First-principles data

Crystal & Space group & System & Theory & Theoretical HOMO-LUMO energy gap ΔE_HL [eV] & Total spin magnetic moment of the cell [μ_B] & Largest on-site spin moment [μ_B] \\
\hline
Ga₂Al₅N₇ & No. 44 & carbon replacing nitrogen (site 2 of 4), 2.86% C & HISS & 2.519 & 1 & 0.477 \\